Relaxed structures from a DFT study of atomic H adsorbed on Si-terminated NbSi2(10-12) precovered with 5.9 C per nm²

They can include metastable forms and reference structures, such as a clean host or a free molecule. Learned potentials proposed many of the starting structures, and made any amorphous part.

A slab (C9HNb27Si60), relaxed in rev-vdW-DF2 with the first 45 atoms held:
97
Lattice="14.3393 0 0 -4.658 10.7008 0 0 0 22.5" pbc="T T F"
Si 10.837 1.617 6
Si 6.56 2.243 6.037
Si -0.275 5.184 6
Si 9.787 5.81 6.037
Si 2.952 8.751 6
Si -1.325 9.377 6.037
Si 13.782 0.504 6.487
Si 2.67 4.071 6.487
Si 5.897 7.638 6.487
Nb 8.364 0.541 6.881
Si 4.105 1.081 6.863
Nb 11.592 4.108 6.881
Si 7.332 4.648 6.863
Nb 0.479 7.674 6.881
Si 10.559 8.215 6.863
Nb 0.284 2.986 7.313
Nb 3.511 6.553 7.313
Nb 6.738 10.12 7.313
Nb 1.702 0.082 7.744
Nb 4.929 3.648 7.744
Nb 8.156 7.215 7.744
Si 9.119 3.031 7.763
Si -1.993 6.598 7.763
Si 1.234 10.165 7.763
Si 12.238 1.901 8.138
Si 1.126 5.468 8.138
Si 4.353 9.035 8.138
Si 6.803 2.023 8.588
Si 2.526 2.649 8.626
Si 10.03 5.59 8.588
Si 5.753 6.216 8.626
Si -1.082 9.157 8.588
Si 8.981 9.783 8.626
Si 9.748 0.911 9.076
Si -1.364 4.478 9.076
Si 1.863 8.045 9.076
Nb 4.331 0.947 9.47
Si 0.071 1.487 9.451
Nb 7.558 4.514 9.47
Si 3.298 5.054 9.451
Nb 10.785 8.081 9.47
Si 6.525 8.621 9.451
Nb 10.589 3.393 9.901
Nb -0.523 6.96 9.901
Nb 2.704 10.526 9.901
Si 5.104 3.428 10.301
Nb 0.87 4.063 10.312
Si 8.367 7.055 10.348
Nb 11.985 0.479 10.357
Nb 4.17 7.666 10.414
Si -2.776 10.608 10.362
Si 8.208 2.254 10.694
Si 11.515 5.808 10.671
Si 0.336 9.443 10.712
Si 2.759 2.471 11.177
Si 12.79 3.018 11.201
Si 6.036 5.987 11.161
Si 1.766 6.617 11.245
Si 4.907 10.265 11.195
Si 9.2 9.563 11.3
Si 9.111 4.913 11.387
Si -2.039 8.515 11.575
Si 5.638 1.372 11.764
Nb 0.313 1.432 11.929
Nb 3.636 4.888 12.018
Nb 6.744 8.465 11.999
Si 2.473 9.163 12.114
Si 10.379 1.832 12.209
Si -0.844 5.705 12.344
Nb 6.669 3.797 12.416
Nb 3.305 0.274 12.6
Nb 9.896 7.234 12.606
C 4.425 9.033 12.745
Nb 7.926 0.908 12.897
Nb 11.139 4.416 12.877
Nb 0.144 8.108 12.941
Si 0.647 3.919 12.972
Si 11.987 0.077 13.089
C 8.676 4.808 13.23
Si 4.468 7.125 13.213
C 4.904 3.548 13.278
Si 7.394 6.282 13.339
H 7.107 2.379 13.698
C 11.604 6.172 13.691
Si 13.087 2.664 13.77
Si 3.287 2.839 13.759
C 2.211 4.38 13.832
Si 2.114 6.248 13.825
Si -4.014 10.467 13.763
C 13.456 0.84 13.927
Si 1.162 10.564 13.889
C 6.118 7.419 14.028
C 10.466 8.684 14.042
Si 9.168 3.067 14.072
Si -2.23 7.863 14.092
C -0.47 9.793 14.064
Si 5.677 9.266 14.33

A slab (C9HNb27Si60), relaxed in rev-vdW-DF2 with the first 45 atoms held:
97
Lattice="14.3393 0 0 -4.658 10.7008 0 0 0 22.5" pbc="T T F"
Si 10.837 1.617 6
Si 6.56 2.243 6.037
Si -0.275 5.184 6
Si 9.787 5.81 6.037
Si 2.952 8.751 6
Si -1.325 9.377 6.037
Si 13.782 0.504 6.487
Si 2.67 4.071 6.487
Si 5.897 7.638 6.487
Nb 8.364 0.541 6.881
Si 4.105 1.081 6.863
Nb 11.592 4.108 6.881
Si 7.332 4.648 6.863
Nb 0.479 7.674 6.881
Si 10.559 8.215 6.863
Nb 0.284 2.986 7.313
Nb 3.511 6.553 7.313
Nb 6.738 10.12 7.313
Nb 1.702 0.082 7.744
Nb 4.929 3.648 7.744
Nb 8.156 7.215 7.744
Si 9.119 3.031 7.763
Si -1.993 6.598 7.763
Si 1.234 10.165 7.763
Si 12.238 1.901 8.138
Si 1.126 5.468 8.138
Si 4.353 9.035 8.138
Si 6.803 2.023 8.588
Si 2.526 2.649 8.626
Si 10.03 5.59 8.588
Si 5.753 6.216 8.626
Si -1.082 9.157 8.588
Si 8.981 9.783 8.626
Si 9.748 0.911 9.076
Si -1.364 4.478 9.076
Si 1.863 8.045 9.076
Nb 4.331 0.947 9.47
Si 0.071 1.487 9.451
Nb 7.558 4.514 9.47
Si 3.298 5.054 9.451
Nb 10.785 8.081 9.47
Si 6.525 8.621 9.451
Nb 10.589 3.393 9.901
Nb -0.523 6.96 9.901
Nb 2.704 10.526 9.901
Nb 11.991 0.45 10.284
Si 5.129 3.465 10.328
Nb 0.855 4.041 10.309
Si 8.343 7.043 10.315
Nb 4.09 7.612 10.31
Si -2.769 10.585 10.321
Si 8.223 2.266 10.669
Si 11.451 5.813 10.69
Si 0.328 9.391 10.68
Si 2.76 2.464 11.167
Si 12.795 2.956 11.207
Si 5.988 6.045 11.194
Si 1.705 6.529 11.189
Si 9.227 9.575 11.165
Si 4.924 10.134 11.201
Si 9.019 4.956 11.536
Si 5.797 1.428 11.718
Si -2.153 8.505 11.707
Nb 0.33 1.299 12.027
Nb 3.589 4.869 12.026
Nb 6.795 8.466 12.017
Si 10.339 1.966 12.068
Si -0.786 5.471 12.105
Si 2.525 9.075 12.085
Nb 6.625 3.89 12.52
Nb 3.373 0.27 12.561
Nb 9.808 7.356 12.58
Si 11.746 0.23 12.948
Nb 8.072 0.981 12.949
Nb 11.05 4.468 12.93
Nb 0.099 8.062 12.924
Si 0.648 3.744 12.972
Si 3.887 7.323 12.972
C 1.607 0.065 13.372
C 9.316 2.907 13.391
C 4.912 3.608 13.373
C 8.05 7.439 13.446
C 13.265 0.715 13.833
Si 13.02 2.571 13.815
Si 3.325 2.801 13.779
C 2.176 4.285 13.821
Si 1.934 6.137 13.774
Si 6.579 6.443 13.83
Si 5.144 9.732 13.791
Si 9.75 9.926 13.805
Si 1.317 10.586 13.757
Si -1.958 6.957 13.896
C 5.367 7.887 13.865
C -0.22 9.764 14.018
C 10.834 6.128 14.064
H 7.592 1.535 14.73
Si 8.207 3.109 14.802

A slab (C9HNb27Si60), relaxed in rev-vdW-DF2 with the first 45 atoms held:
97
Lattice="14.3393 0 0 -4.658 10.7008 0 0 0 22.5" pbc="T T F"
Si 10.837 1.617 6
Si 6.56 2.243 6.037
Si -0.275 5.184 6
Si 9.787 5.81 6.037
Si 2.952 8.751 6
Si -1.325 9.377 6.037
Si 13.782 0.504 6.487
Si 2.67 4.071 6.487
Si 5.897 7.638 6.487
Nb 8.364 0.541 6.881
Si 4.105 1.081 6.863
Nb 11.592 4.108 6.881
Si 7.332 4.648 6.863
Nb 0.479 7.674 6.881
Si 10.559 8.215 6.863
Nb 0.284 2.986 7.313
Nb 3.511 6.553 7.313
Nb 6.738 10.12 7.313
Nb 1.702 0.082 7.744
Nb 4.929 3.648 7.744
Nb 8.156 7.215 7.744
Si 9.119 3.031 7.763
Si -1.993 6.598 7.763
Si 1.234 10.165 7.763
Si 12.238 1.901 8.138
Si 1.126 5.468 8.138
Si 4.353 9.035 8.138
Si 6.803 2.023 8.588
Si 2.526 2.649 8.626
Si 10.03 5.59 8.588
Si 5.753 6.216 8.626
Si -1.082 9.157 8.588
Si 8.981 9.783 8.626
Si 9.748 0.911 9.076
Si -1.364 4.478 9.076
Si 1.863 8.045 9.076
Nb 4.331 0.947 9.47
Si 0.071 1.487 9.451
Nb 7.558 4.514 9.47
Si 3.298 5.054 9.451
Nb 10.785 8.081 9.47
Si 6.525 8.621 9.451
Nb 10.589 3.393 9.901
Nb -0.523 6.96 9.901
Nb 2.704 10.526 9.901
Nb 12.009 0.482 10.315
Si 5.1 3.438 10.284
Nb 0.868 4.066 10.307
Si 8.369 7.038 10.348
Nb 4.101 7.631 10.32
Si -2.771 10.594 10.353
Si 8.218 2.272 10.678
Si 11.475 5.784 10.69
Si 0.356 9.425 10.728
Si 2.75 2.456 11.165
Si 12.813 3.015 11.185
Si 5.975 6.066 11.177
Si 1.709 6.569 11.204
Si 9.235 9.576 11.262
Si 4.912 10.182 11.251
Si 8.942 4.917 11.631
Si -2.069 8.498 11.591
Si 5.66 1.388 11.792
Nb 0.335 1.418 11.928
Nb 6.791 8.556 11.9
Si 10.427 1.779 12.007
Nb 3.619 4.867 12.047
Si 2.55 9.12 12.182
Si -0.841 5.642 12.255
Nb 6.538 3.857 12.432
Nb 3.314 0.257 12.589
Nb 9.765 7.228 12.696
Si 0.641 3.889 12.936
Nb 11.128 4.296 12.884
Nb 0.084 8.092 12.944
Si 12.059 0.125 13.027
Nb 8.055 1.09 12.957
Si 4.085 7.34 13.003
C 9.586 2.771 13.331
C 4.811 3.505 13.29
C 8.07 5.169 13.462
Si 7.074 6.73 13.51
C 11.3 6.086 13.736
Si -3.972 10.438 13.748
Si 13.115 2.637 13.785
Si 3.198 2.798 13.775
C 2.167 4.367 13.836
Si 2.009 6.23 13.788
Si 5.327 9.755 13.816
Si 1.251 10.6 13.839
C 13.509 0.826 13.923
C 5.623 7.882 13.893
C -0.372 9.821 14.034
H 7.176 2.701 14.054
Si -2.302 7.706 14.104
C 10.466 8.668 14.076
Si 8.515 3.663 14.607

A slab (C9HNb27Si60), relaxed in rev-vdW-DF2 with the first 45 atoms held:
97
Lattice="14.3393 0 0 -4.658 10.7008 0 0 0 22.5" pbc="T T F"
Si 10.837 1.617 6
Si 6.56 2.243 6.037
Si -0.275 5.184 6
Si 9.787 5.81 6.037
Si 2.952 8.751 6
Si -1.325 9.377 6.037
Si 13.782 0.504 6.487
Si 2.67 4.071 6.487
Si 5.897 7.638 6.487
Nb 8.364 0.541 6.881
Si 4.105 1.081 6.863
Nb 11.592 4.108 6.881
Si 7.332 4.648 6.863
Nb 0.479 7.674 6.881
Si 10.559 8.215 6.863
Nb 0.284 2.986 7.313
Nb 3.511 6.553 7.313
Nb 6.738 10.12 7.313
Nb 1.702 0.082 7.744
Nb 4.929 3.648 7.744
Nb 8.156 7.215 7.744
Si 9.119 3.031 7.763
Si -1.993 6.598 7.763
Si 1.234 10.165 7.763
Si 12.238 1.901 8.138
Si 1.126 5.468 8.138
Si 4.353 9.035 8.138
Si 6.803 2.023 8.588
Si 2.526 2.649 8.626
Si 10.03 5.59 8.588
Si 5.753 6.216 8.626
Si -1.082 9.157 8.588
Si 8.981 9.783 8.626
Si 9.748 0.911 9.076
Si -1.364 4.478 9.076
Si 1.863 8.045 9.076
Nb 4.331 0.947 9.47
Si 0.071 1.487 9.451
Nb 7.558 4.514 9.47
Si 3.298 5.054 9.451
Nb 10.785 8.081 9.47
Si 6.525 8.621 9.451
Nb 10.589 3.393 9.901
Nb -0.523 6.96 9.901
Nb 2.704 10.526 9.901
Nb 11.962 0.47 10.35
Si 5.136 3.442 10.31
Nb 0.857 4.052 10.313
Si 8.361 7.075 10.344
Nb 4.144 7.597 10.313
Si -2.808 10.594 10.33
Si 8.198 2.245 10.701
Si 11.503 5.835 10.734
Si 0.325 9.433 10.706
Si 9.222 9.579 11.136
Si 2.756 2.457 11.185
Si 12.773 3.016 11.24
Si 6.021 5.994 11.165
Si 1.754 6.52 11.178
Si 4.903 10.143 11.218
Si 9.11 4.985 11.391
Si -2.098 8.561 11.677
Si 5.617 1.347 11.758
Nb 0.269 1.391 11.958
Nb 3.659 4.859 12.026
Nb 6.846 8.541 11.994
Si 2.554 9.03 12.057
Si 10.35 1.93 12.181
Si -0.75 5.619 12.222
Nb 3.208 0.252 12.577
Nb 6.685 3.774 12.554
Nb 9.864 7.309 12.611
Nb 0.245 7.982 12.829
Nb 7.901 0.851 12.903
Si 0.712 3.856 12.941
Si 4.336 7.496 13.043
Si 11.811 0.208 13.101
Nb 11.167 4.537 13.053
C 8.658 5.128 13.192
C 4.22 9.586 13.207
C 4.862 3.46 13.27
Si 7.243 6.396 13.333
C -2.89 9.296 13.441
Si 9.686 9.903 13.536
Si 0.878 10.373 13.635
Si 2.111 6.271 13.717
C 13.428 0.799 13.825
Si 13.127 2.656 13.804
Si 3.235 2.814 13.772
C 2.23 4.392 13.83
C 11.178 6.345 13.977
C 5.988 7.591 13.969
C 7.632 2.489 14.05
Si 9.118 3.481 14.147
Si -1.98 7.746 14.057
H 4.191 0.428 14.267
Si 5.706 9.403 14.434

A slab (C9Nb27Si60), relaxed in rev-vdW-DF2 with the first 45 atoms held:
96
Lattice="14.3393 0 0 -4.658 10.7008 0 0 0 22.5" pbc="T T F"
Si 10.837 1.617 6
Si 6.56 2.243 6.037
Si -0.275 5.184 6
Si 9.787 5.81 6.037
Si 2.952 8.751 6
Si -1.325 9.377 6.037
Si 13.782 0.504 6.487
Si 2.67 4.071 6.487
Si 5.897 7.638 6.487
Nb 8.364 0.541 6.881
Si 4.105 1.081 6.863
Nb 11.592 4.108 6.881
Si 7.332 4.648 6.863
Nb 0.479 7.674 6.881
Si 10.559 8.215 6.863
Nb 0.284 2.986 7.313
Nb 3.511 6.553 7.313
Nb 6.738 10.12 7.313
Nb 1.702 0.082 7.744
Nb 4.929 3.648 7.744
Nb 8.156 7.215 7.744
Si 9.119 3.031 7.763
Si -1.993 6.598 7.763
Si 1.234 10.165 7.763
Si 12.238 1.901 8.138
Si 1.126 5.468 8.138
Si 4.353 9.035 8.138
Si 6.803 2.023 8.588
Si 2.526 2.649 8.626
Si 10.03 5.59 8.588
Si 5.753 6.216 8.626
Si -1.082 9.157 8.588
Si 8.981 9.783 8.626
Si 9.748 0.911 9.076
Si -1.364 4.478 9.076
Si 1.863 8.045 9.076
Nb 4.331 0.947 9.47
Si 0.071 1.487 9.451
Nb 7.558 4.514 9.47
Si 3.298 5.054 9.451
Nb 10.785 8.081 9.47
Si 6.525 8.621 9.451
Nb 10.589 3.393 9.901
Nb -0.523 6.96 9.901
Nb 2.704 10.526 9.901
Nb 11.991 0.452 10.283
Si 5.13 3.457 10.328
Nb 0.851 4.043 10.311
Si 8.344 7.045 10.315
Nb 4.087 7.612 10.308
Si -2.766 10.584 10.323
Si 8.225 2.266 10.655
Si 11.449 5.807 10.692
Si 0.341 9.384 10.691
Si 2.755 2.466 11.169
Si 12.79 2.954 11.21
Si 5.991 6.045 11.193
Si 1.701 6.522 11.183
Si 9.227 9.576 11.165
Si 4.921 10.129 11.193
Si 9.023 4.965 11.531
Si 5.8 1.403 11.699
Si -2.149 8.505 11.705
Nb 0.332 1.298 12.028
Nb 3.594 4.869 12.028
Nb 6.797 8.466 12.013
Si 10.315 1.956 12.077
Si -0.799 5.476 12.116
Si 2.507 9.138 12.133
Nb 6.624 3.875 12.522
Nb 3.371 0.278 12.575
Nb 9.81 7.353 12.59
Si 11.737 0.225 12.949
Nb 8.058 0.942 12.876
Nb 11.047 4.461 12.949
Nb 0.095 8.068 12.94
Si 0.646 3.747 12.972
Si 3.855 7.343 12.961
C 1.609 0.084 13.39
C 9.33 2.876 13.436
C 4.901 3.643 13.368
C 8.046 7.462 13.451
C 13.259 0.713 13.83
Si 13.022 2.569 13.809
Si 3.332 2.811 13.786
C 2.174 4.288 13.824
Si 1.93 6.14 13.776
Si 6.58 6.448 13.817
C 5.354 7.879 13.846
Si 5.134 9.726 13.787
Si 9.752 9.93 13.805
Si 5.987 0.052 13.923
Si -1.947 6.952 13.921
C -0.163 9.789 13.984
C 10.832 6.138 14.061
Si 8.126 3.004 14.745
